Simulation summary

Within DFT-r2SCAN, a neutral Sc vacancy in Sc2NiIn8 in P4/mmm (33-atom cell) is found to have an average nearest-neighbor outward relaxation at the defect site of -0.056 Å and a maximum displacement of a host atom from its unrelaxed position of 0.082 Å.

intermetallic Nb8TaAl3Mo4 in Pm-3m, No. 221 was studied in DFT-r2SCAN, where its DOS near E_F (about ±0.4 eV) equals 0.677 states/eV per atom.

A substitutional Fe impurity at the Ru site (Fe_Ru) in yttrium ruthenium phosphide YRu4P2 in P4_2/mnm, No. 136 (1 in 16) was studied in DFT-PBEsol, where its DOS near E_F (about ±0.4 eV) equals 0.772 states/eV per atom, its spin polarization near E_F equals -1.25 %, its net spin magnetization integrated over the cell equals 1.508 Bohr magnetons and its max. atomic spin moment m_s equals 1.270 Bohr magnetons.

Within DFT-PBEsol, a substitutional Sr impurity at the Ca site (Sr_Ca) (20-fold site) in intermetallic Ca3Pd2Au7 in C2/m, No. 12 (1 in 9) is found to have a ΔE_sub of -0.18 eV.

Within DFT-PBEsol, a (11-20) slab of cerium silver germanide CeAgGe in P6_3mc, No. 186 (6.7 Å film) is found to have a max. atomic spin moment m_s of 0.821 Bohr magnetons.

Within DFT-PBEsol, a neutral Hf vacancy in MgHf2C in P63/mmc (32-atom cell) is found to have a DOS near E_F (about ±0.4 eV) of 0.656 states/eV per atom.

Within DFT-HSE06, ScZr3Ru4 in R-3m (remark: doubtful: it includes the strain energy of another functional's geometry) is found to have a formation energy of -0.91 eV per atom.

Ag substituting for Mg (6-fold site) in Mg2Mo3O8 in P63mc (1 in 4) was studied in DFT-r2SCAN (remark: doubtful: a label or description may not fit the structure that was computed), where its lattice parameter a equals 5.756 Å, its c lattice constant equals 10.78 Å, its average bond length at the dopant site (6 nearest neighbors) equals 2.379 Å and its relative change in mean atomic volume equals 4.375 %.

Within r²SCAN+D3(BJ), Al substituting for Pt in PtTe in R-3m (1 in 14) is found to have a lattice parameter a of 3.979 Å, a c lattice constant of 20.01 Å, an average bond length at the dopant site (6 nearest neighbors) of 2.684 Å and a relative change in mean atomic volume of 0.250 %.

Within DFT-HSE06, In substituting for Ga (site 3 of 3) in Ga3AlAs2Sb2 in Pm (1 in 12) is found to have a calculated largest E_g near the Fermi energy of 0.309 eV and a calculated E_gap (HOMO-LUMO) of 0.309 eV.

A substitutional C impurity at the S site (C_S) (3-fold site) in aluminum sulfide Al5S8 in F-43m, No. 216 (1 in 32) was studied in mBEEF (remark: doubtful: it includes the strain energy of another functional's geometry), where its ΔE_sub equals -0.28 eV.

Within DFT-r2SCAN, a substitutional Au impurity at the Cu site (Au_Cu) in copper iron cobalt germanide CuFeCoGe2 in P2/c, No. 13 (1 in 6) is found to have a DOS near E_F (about ±0.4 eV) of 0.586 states/eV per atom.

Within DFT-HSE06, the (110) surface of Ta2SnO6 in C2/m (10.6 Å film) (remark: doubtful: the cells may differ in a second way, such as a distortion that only some of them made, so their differences needn't come from the stated change) is found to have a calculated minimum direct energy gap of 3.824 eV.

Within r²SCAN+rVV10, Co substituting for Cu in SrCuO2 in Cmcm (1 in 8) is found to have a max. atomic spin moment m_s of 2.018 Bohr magnetons.

Within PET-OMat-S (machine-learned potential), a neutral Br-on-I antisite in Cu2HgBr3I in Cm (35-atom cell, from the pure elements) is found to have a formation energy E_f of -0.20 eV.

Within DFT-r2SCAN, the (001) Rh2AsSb surface in P2_1/c, No. 14 (14.4 Å film) is found to have a DOS near E_F (about ±0.2 eV) of 0.610 states/eV per atom.